{"compound": "SrMgAg5", "space_group": "I-4m2", "system": "+1% biaxial strain in the (001) plane, other dimensions held", "method": "DFT-r2SCAN", "mean distance to the nearest neighbour [Å]": 2.860, "shortest distance from Mg to its first shell of neighbours [Å]": 2.743, "longest distance from Mg to its first shell of neighbours [Å]": 2.992}
{"compound": "tetragonal GaAu4Ca5", "space_group": "P4/mmm", "system": "using the Ca5Au4Mg cell parameters", "method": "DFT-r2SCAN", "mean distance to the nearest neighbour [Å]": 3.185, "mean distance from the Ga site to its 14 nearest neighbours [Å]": 3.442}
{"compound": "orthorhombic Pb2CdPd3Y3", "space_group": "Amm2", "system": "using the Y3Pd3Zn2Cd cell parameters", "method": "DFT-r2SCAN", "mean distance to the nearest neighbour [Å]": 2.805, "mean distance from the Pb site to its 12 nearest neighbours [Å]": 3.087}
{"compound": "As2S2Te", "space_group": "I4/mmm", "system": "on the lattice of Sb2S2Te", "method": "DFT-r2SCAN", "mean distance to the nearest neighbour [Å]": 2.781, "mean distance from the As site to its 4 nearest neighbours [Å]": 2.536}
{"compound": "Pt6Cu2Zn", "space_group": "Fmmm", "system": "on the lattice of Au6Cu2Zn", "method": "DFT-r2SCAN", "mean distance to the nearest neighbour [Å]": 2.700, "mean distance from the Pt site to its 12 nearest neighbours [Å]": 2.841}
{"compound": "monoclinic Sn2Mg5", "space_group": "C2/m", "system": "using the In5Sn2 cell parameters", "method": "DFT-PBEsol", "mean distance to the nearest neighbour [Å]": 3.191, "mean distance from the Mg site to its 12 nearest neighbours [Å]": 3.323}
{"compound": "tetragonal SnIn2F4", "space_group": "I4/mmm", "system": "using the In2PbF4 cell parameters", "method": "rev-vdW-DF2", "mean distance to the nearest neighbour [Å]": 2.493, "mean distance from the Sn site to its 8 nearest neighbours [Å]": 2.535}
{"compound": "WNbTe4", "system": "two-dimensional (2D) nanosheet, uniaxially strained in-plane by +2%, normal to a shortest lattice vector, remaining dimensions unchanged", "method": "DFT-r2SCAN", "mean distance to the nearest neighbour [Å]": 2.752, "height between the outermost atoms [Å]": 3.742, "shortest distance from Nb to its first shell of neighbours [Å]": 2.785, "longest distance from Nb to its first shell of neighbours [Å]": 2.846}
{"compound": "monoclinic Cu2USr2S5", "space_group": "C2/m", "system": "under uniaxial strain of +3% in the [001] direction, other dimensions fixed", "method": "DFT-PBEsol", "mean distance to the nearest neighbour [Å]": 2.474, "shortest distance from U to its first shell of neighbours [Å]": 2.652, "longest distance from U to its first shell of neighbours [Å]": 2.718}
{"compound": "orthorhombic CrAsSiO", "space_group": "Pmmn", "system": "up-up-down-down magnetic structure", "method": "DFT-PBEsol", "mean distance to the nearest neighbour [Å]": 2.247}
{"compound": "orthorhombic Ta4TiHf3Si4", "space_group": "Amm2", "system": "under uniaxial strain of -3% in the [010] direction, other dimensions fixed", "method": "DFT-r2SCAN", "mean distance to the nearest neighbour [Å]": 2.657, "shortest distance from Hf to its first shell of neighbours [Å]": 2.676, "longest distance from Hf to its first shell of neighbours [Å]": 2.768}
{"compound": "cubic CoIr", "space_group": "Pm-3m", "system": "using the IrAl cell parameters", "method": "DFT-r2SCAN", "mean distance to the nearest neighbour [Å]": 2.592, "mean distance from the Co site to its 8 nearest neighbours [Å]": 2.592}
{"compound": "orthorhombic Nb5B6", "space_group": "Cmmm", "system": "under uniaxial strain of +1.5% in the [010] direction, other dimensions fixed", "method": "DFT-r2SCAN", "mean distance to the nearest neighbour [Å]": 2.108, "shortest distance from B to its first shell of neighbours [Å]": 1.834, "longest distance from B to its first shell of neighbours [Å]": 1.882}
{"compound": "zinc-blende gallium nitride", "system": "under uniaxial strain of -2.4% in the [110] direction, other dimensions fixed", "method": "DFT-PBEsol", "mean distance to the nearest neighbour [Å]": 1.927, "shortest distance from N to its first shell of neighbours [Å]": 1.927, "longest distance from N to its first shell of neighbours [Å]": 1.937}
{"compound": "Zr2V2B3", "space_group": "C2/m", "system": "+2% biaxial strain in the (010) plane, other dimensions held", "method": "DFT-r2SCAN", "mean distance to the nearest neighbour [Å]": 2.208, "shortest distance from V to its first shell of neighbours [Å]": 2.124, "longest distance from V to its first shell of neighbours [Å]": 2.143}
{"compound": "AuIn2SnBi", "space_group": "P3m1", "system": "+3% biaxial strain in the (0001) plane, other dimensions held", "method": "DFT-r2SCAN", "mean distance to the nearest neighbour [Å]": 2.911, "shortest distance from Sn to its first shell of neighbours [Å]": 2.991, "longest distance from Sn to its first shell of neighbours [Å]": 3.416}
{"compound": "tetragonal PdTa2Sb3", "space_group": "P-4m2", "system": "using the Hf2PdSb3 cell parameters", "method": "DFT-r2SCAN", "mean distance to the nearest neighbour [Å]": 2.907, "mean distance from the Ta site to its 9 nearest neighbours [Å]": 2.980}
{"compound": "monoclinic MnS6F2", "space_group": "C2/m", "system": "(010) in-plane biaxial strain of -3.6%, no out-of-plane cell relaxation", "method": "r2SCAN+rVV10", "mean distance to the nearest neighbour [Å]": 2.072, "shortest distance from Mn to its first shell of neighbours [Å]": 2.122, "longest distance from Mn to its first shell of neighbours [Å]": 2.122}
{"compound": "triclinic V2BiGaO8", "space_group": "P-1", "system": "using the InGaV2O8 cell parameters", "method": "DFT-r2SCAN", "mean distance to the nearest neighbour [Å]": 1.802, "mean distance from the Bi site to its 6 nearest neighbours [Å]": 2.323}
{"compound": "tetragonal Hg7MgTe8", "space_group": "I-42m", "system": "using the MgCd7Te8 cell parameters", "method": "DFT-r2SCAN", "mean distance to the nearest neighbour [Å]": 2.823, "mean distance from the Hg site to its 4 nearest neighbours [Å]": 2.840}
{"compound": "SnHfTeS3", "system": "two-dimensional (2D) nanosheet", "method": "DFT-r2SCAN", "mean distance to the nearest neighbour [Å]": 2.582, "height between the outermost atoms [Å]": 3.361, "lattice constant a [Å]": 3.688, "lattice constant b [Å]": 6.631, "mean distance from the Hf site to its 4 nearest neighbours [Å]": 2.517}
{"compound": "monoclinic AuFeSb4", "space_group": "P2/m", "system": "(001) in-plane biaxial strain of +3%, no out-of-plane cell relaxation", "method": "DFT-r2SCAN", "mean distance to the nearest neighbour [Å]": 2.581, "shortest distance from Fe to its first shell of neighbours [Å]": 2.474, "longest distance from Fe to its first shell of neighbours [Å]": 2.612}
{"compound": "PtAg3", "space_group": "I4/mmm", "system": "on the lattice of PtZn3", "method": "DFT-r2SCAN", "mean distance to the nearest neighbour [Å]": 2.645, "mean distance from the Ag site to its 12 nearest neighbours [Å]": 2.703}
{"compound": "orthorhombic Cu2Ag", "space_group": "Cmcm", "system": "under +1.5% shear between [100] and [010]", "method": "DFT-r2SCAN", "mean distance to the nearest neighbour [Å]": 2.519, "shortest distance from Cu to its first shell of neighbours [Å]": 2.475, "longest distance from Cu to its first shell of neighbours [Å]": 3.124}
{"compound": "rhombohedral AlGa2B2P5", "space_group": "R3m", "system": "under uniaxial strain of +2% in the [0001] direction, other dimensions fixed", "method": "DFT-r2SCAN", "mean distance to the nearest neighbour [Å]": 2.153, "shortest distance from Ga to its first shell of neighbours [Å]": 2.283, "longest distance from Ga to its first shell of neighbours [Å]": 2.371}
{"compound": "WVSSe2Te", "space_group": "P3m1", "system": "on the lattice of WMoSSe2Te", "method": "rev-vdW-DF2", "mean distance to the nearest neighbour [Å]": 2.541, "mean distance from the V site to its 6 nearest neighbours [Å]": 2.449}
{"compound": "ZrTi3Si3Ge", "space_group": "Pm", "system": "+3.6% shear strain between [100] and [010]", "method": "DFT-r2SCAN", "mean distance to the nearest neighbour [Å]": 2.507, "shortest distance from Si to its first shell of neighbours [Å]": 2.373, "longest distance from Si to its first shell of neighbours [Å]": 2.918}
{"compound": "tetragonal Ga7N2P5", "space_group": "I-4m2", "system": "under uniaxial strain of +2.25% in the [001] direction, other dimensions fixed", "method": "DFT-r2SCAN", "mean distance to the nearest neighbour [Å]": 2.232, "shortest distance from N to its first shell of neighbours [Å]": 2.099, "longest distance from N to its first shell of neighbours [Å]": 2.100}
{"compound": "rhombohedral Ge3Sc2Se3Te3", "space_group": "R3m", "system": "(0001) in-plane biaxial strain of +3.6%, no out-of-plane cell relaxation", "method": "r2SCAN+rVV10", "mean distance to the nearest neighbour [Å]": 2.753, "shortest distance from Te to its first shell of neighbours [Å]": 2.768, "longest distance from Te to its first shell of neighbours [Å]": 2.788}
{"compound": "triclinic Te2O3F2", "space_group": "P-1", "system": "under uniaxial strain of +3.6% in the [100] direction, other dimensions fixed", "method": "r2SCAN+D3(BJ)", "mean distance to the nearest neighbour [Å]": 1.916, "shortest distance from Te to its first shell of neighbours [Å]": 1.885, "longest distance from Te to its first shell of neighbours [Å]": 2.525}
{"compound": "orthorhombic sodium bismuth titanate", "space_group": "Cmm2", "system": "using the NaBiSn2O6 cell parameters", "method": "DFT-PBEsol", "mean distance to the nearest neighbour [Å]": 1.997, "mean distance from the Ti site to its 6 nearest neighbours [Å]": 2.048}
{"compound": "tetragonal Pt2Mo3W3", "space_group": "P-4m2", "system": "(001) in-plane biaxial strain of +2.4%, no out-of-plane cell relaxation", "method": "DFT-r2SCAN", "mean distance to the nearest neighbour [Å]": 2.832, "shortest distance from Mo to its first shell of neighbours [Å]": 2.831, "longest distance from Mo to its first shell of neighbours [Å]": 2.874}